First-principles data

Formula  Case  Method  Near-Fermi-level density of states (DOS, window half-width ≈ 0.2 eV) [states/eV per atom]
θ-TaN  (11-20) face, 10.2 Å thick  GGA-PBEsol  0.430